DFT results

| Crystal | Symmetry | Case | Functional | Remark | Result | experimental value |
|---|---|---|---|---|---|---|
| GeSi4C4Sn | P3m1 | - | PET-OMat-S (machine-learned potential) | - | B0 141 GPa | - |
| TiCa2SbO6 | P4/mmm | - | SevenNet-0 (machine-learned potential) | - | ΔHf -2.47 eV per atom | - |
| calcium selenate | F-43m | - | revPBE+D3(BJ) | - | me* 0.42 m_0 | - |
| Ru2Ni3Si10 (ruthenium nickel silicide) | I4/mmm | - | SCAN | - | D(E) averaged from about 0.4 eV below to about 0.4 eV above EF 0.297 states/eV per atom | - |
| wurtzite aluminium nitride | P63mc | (0001) biaxial strain, ε = +1% | r2SCAN+D3(BJ) | - | calculated Eg (direct) 4.792 eV | unstrained AlN (adamantine, P63mc): band gap = 6.2 eV (300 K) |
| ordered GaTe0.5Se0.5 | P-3m1 | uniaxial strain ε = -0.75% along [1-100] | PBE+D3(BJ) | - | cell length a 3.913 Å; cell length c 16.29 Å; mass density 5.296 g/cm³; mean nearest-neighbour (NN) spacing 2.513 Å; shortest Se–neighbor distance in the first coordination shell 2.520 Å; longest Se bond length in the first coordination shell 2.526 Å | - |
| Hf4Mo2BN | P-3m1 | at 8 GPa | PET-OMAD-S (machine-learned potential) | - | atomic volume 15.0 Å3/atom | - |
| Al-Cu compound AlCu | R-3m | (10-10) biaxial strain, ε = +2.4% | PET-MAD-S 1.6 (machine-learned potential) | - | E_strained − E_unstrained 8.847 meV/atom; avg. in-plane stress (+ = tension) 4.302 GPa | - |
| ScInAl2O6 | P-3m1 | - | LAK | - | me* 0.47 m_0 | - |
| IrNi3Si4 (iridium nickel silicide) | Cc | uniaxial strain ε = +0.8% along [001] | r²SCAN | - | longest Ir bond length in the first coordination shell 2.459 Å; strain averaged over the two transverse directions -0.208 % | - |
| TiIr3O8 | C2/m | +2.4% uniaxial strain along [010] | GGA-PBEsol | - | longest O bond length in the first coordination shell 2.020 Å; strain averaged over the two transverse directions -0.911 % | - |
| hcp gold | P63/mmc | (11-20) biaxial strain, ε = +0.8% | GGA-PBE | without LO-TO splitting | ω_max(Γ) 129 cm⁻¹ | - |